optB88-vdW//rev-vdW-DF2 run on the reaction Al(CH3CH(CH2)CH3)(dmap)* → Al(dmap)* + CH3CH(CH2)CH3* on Al/Ni-terminated NiAl(110), dmap: 1-dimethylamino-2-propoxide (remark: the same calculation in rev-vdW-DF2 missed its lab check) finished: activation energy from the adsorbed reactant = 1.11 eV
rev-vdW-DF2//r2SCAN+rVV10 run on hydroxylated β-Ga2O3(010) (initially 5.8 terminal and 5.8 bridging OH/nm²) with 0.7 OH/nm² replaced by Cl, reaction OH(surface) + 1/2 Cl2(g) → Cl(surface) + 1/2 O2(g) + 1/2 H2(g), 1.37 nm² cell (remark: not checked against measurements) finished: integral reaction energy at this coverage, averaged from zero coverage = 1.01 eV